1. RuCoAl2 (space group P4/mmm): SevenNet-0 (machine-learned potential) elastic constant C44 72.99 GPa, Poisson's ratio (Hill average) 0.369, longitudinal speed of sound in a polycrystal 6.194 km/s, transverse speed of sound in a polycrystal 2.823 km/s, elastic Debye temperature 406.2 K
2. Cd2SeTe (space group P3m1): DFT (LDA) elastic constant C44 12.46 GPa, Poisson's ratio (Hill average) 0.363, longitudinal speed of sound in a polycrystal 3.436 km/s, transverse speed of sound in a polycrystal 1.595 km/s, elastic Debye temperature 171.2 K